Calculated properties

With DFT-r2SCAN, we obtain for Zn6S4SeTe (space group P3m1) a directional harmonic mean hole mass ⟨1/m_h*⟩⁻¹ of 0.325 m_0.